DFT results

According to r²SCAN ΔSCF on r²SCAN+rVV10 geometries, a surface Ir atom (bonded to 9 Ir, and to O of the adsorbate; 0.1 Å above the adsorbate-free surface's top heavy atom) beside intact adsorbed acetic acid on bare Ir(111) slab (adsorbate coverage of 0.98 per nm²) has a binding energy of the Ir 4f7/2 photoemission line (zero at the Fermi level, calibrated using one measured line) of 60.70 eV, a ΔEB(Ir 4f7/2) relative to the substrate line of -0.11 eV, an initial-state contribution to the Ir 4f7/2 core-level shift relative to the substrate peak of -0.14 eV and an Ir 4f7/2 XPS shift due to final-state effects, measured from the substrate's own peak of 0.03 eV.